compound	case	method	remark	initial-state O 1s binding-energy shift (relative to its element's mean in the defect-free film) [eV]	initial-state O 1s binding-energy shift (relative to the same atom without the defect) [eV]
InGaZnO4 in a low-density amorphous state at 5.24 g/cm³	O atom (bonded to 1 In and 3 Zn; 3.49 Å from the defect) at an O vacancy holding one H (charge -1; as H on metal; the missing O was bonded to 2 In and 2 Zn; nearest metals In at 1.5 Å, In at 2.1 Å, Zn at 2.5 Å, Zn at 2.6 Å and Ga at 3.9 Å)	DFT-r2SCAN	not checked against measurements; a learned potential made the glass; metals trap two of the electrons, and in HSE06 such forms are almost never as stable as charge +1; without the cell's charged background, about 0.2 eV higher per unit of positive charge; with the core hole its sign may differ	0.49	-0.30
amorphous In-Ga oxide (In:Ga = 1:5)	O atom (bonded to 2 In and 1 Ga; 3.69 Å from the defect) at an O vacancy (charge +2; the missing O was bonded to 1 In and 3 Ga; nearest metals In at 2.0 Å, Ga at 2.2 Å, Ga at 2.4 Å, Ga at 2.8 Å and Ga at 3.3 Å)	DFT-r2SCAN	not checked against measurements; a learned potential made the glass; includes a lasting rearrangement of the glass; without the cell's charged background, about 0.2 eV higher per unit of positive charge; with the core hole its sign may differ	-0.23	0.11
amorphous In-Ga-Zn oxide (In:Ga:Zn = 2:3:1)	O atom (bonded to 3 Ga; 2.95 Å from the defect) at interstitial H (charge -1; as H on metal; nearest metals In at 1.8 Å, In at 2.1 Å, Ga at 2.9 Å, In at 3.0 Å and Ga at 3.4 Å)	DFT-r2SCAN	not checked against measurements; a learned potential made the glass; usually not the lowest form at this charge; without the cell's charged background, about 0.2 eV higher per unit of positive charge; with the core hole its sign may differ	-0.39	-0.11
amorphous In-Ga-Zn-O (In:Ga:Zn = 1:3:2)	O atom (bonded to 1 In and 3 Zn; 3.20 Å from the defect) at an O vacancy holding one H (charge -1; as H on metal; the missing O was bonded to 1 Ga and 3 Zn; nearest metals Ga at 1.6 Å, Zn at 1.6 Å, Ga at 2.0 Å, Ga at 3.2 Å and Ga at 3.3 Å)	DFT-r2SCAN	not checked against measurements; a learned potential made the glass; it may ionize in a larger cell; metals trap two of the electrons, and in HSE06 such forms are almost never as stable as charge +1; without the cell's charged background, about 0.2 eV higher per unit of positive charge; with the core hole its sign may differ	-0.52	0.20
a-GaZnO (Ga:Zn = 5:1)	O atom (neighbours Ga at 1.84 Å (which has 5 O), Zn at 1.87 Å (4 O), Ga at 1.87 Å (5 O); 2.74 Å from the defect) at an O vacancy holding one H (charge +1; as H on metal; the missing O was bonded to 3 Ga; nearest metals Ga at 1.8 Å, Ga at 2.0 Å, Ga at 2.0 Å, Zn at 3.2 Å and Ga at 3.4 Å)	DFT-r2SCAN	not checked against measurements; a learned potential made the glass; includes a lasting rearrangement of the glass; without the cell's charged background, about 0.2 eV higher per unit of positive charge; with the core hole its sign may differ	-0.84	-1.27
amorphous In-Ga-Zn oxide (In:Ga:Zn = 3:1:2)	O atom (bonded to 1 In and 2 Zn; 3.07 Å from the defect) at an O vacancy holding two H (charge +2; as one H on metal and a hydroxyl; the missing O was bonded to 4 In; nearest metals In at 2.0 Å, In at 2.2 Å, In at 2.3 Å, In at 2.5 Å and Ga at 3.5 Å)	DFT-r2SCAN	not checked against measurements; a learned potential made the glass; includes a lasting rearrangement of the glass; without the cell's charged background, about 0.2 eV higher per unit of positive charge; with the core hole its sign may differ	0.07	0.03
amorphous In-Zn oxide (In:Zn = 1:3)	O atom (bonded to 1 In and 3 Zn; 2.64 Å from the defect) at interstitial H (charge -1; as a hydroxyl; nearest metals Zn at 2.2 Å, Zn at 2.3 Å, In at 2.5 Å, In at 2.6 Å and In at 2.6 Å)	DFT-r2SCAN	not checked against measurements; a learned potential made the glass; it may ionize in a larger cell; metals trap two of the electrons, and in HSE06 such forms are almost never as stable as charge +1; includes a lasting rearrangement of the glass; without the cell's charged background, about 0.2 eV higher per unit of positive charge; with the core hole its sign may differ	0.28	-0.26
amorphous In-Ga-Zn-O (In:Ga:Zn = 1:1:2)	O atom (bonded to 1 Ga and 2 Zn; 3.40 Å from the defect) at an O vacancy (charge +2; the missing O was bonded to 2 In and 2 Zn; nearest metals Zn at 2.0 Å, In at 2.4 Å, In at 2.4 Å, Zn at 3.0 Å and Ga at 3.4 Å)	DFT-r2SCAN	not checked against measurements; a learned potential made the glass; includes a lasting rearrangement of the glass; without the cell's charged background, about 0.2 eV higher per unit of positive charge; with the core hole its sign may differ	-0.14	-0.11
a-InZnO (In:Zn = 1:1)	O atom (bonded to 2 In and 2 Zn; 3.40 Å from the defect) at interstitial H (charge +1; as a hydroxyl; nearest metals Zn at 2.4 Å, Zn at 2.6 Å, In at 2.6 Å, In at 2.8 Å and In at 3.0 Å)	DFT-r2SCAN	not checked against measurements; a learned potential made the glass; without the cell's charged background, about 0.2 eV higher per unit of positive charge; with the core hole its sign may differ	0.30	0.12
a-In2O3	O atom (bonded to 4 In; 3.98 Å from the defect) at an O vacancy (charge +2; the missing O was bonded to 3 In; nearest metals In at 2.5 Å, In at 2.7 Å, In at 2.8 Å, In at 2.9 Å and In at 3.6 Å)	DFT-r2SCAN	not checked against measurements; a learned potential made the glass; without the cell's charged background, about 0.2 eV higher per unit of positive charge; with the core hole its sign may differ	0.45	0.09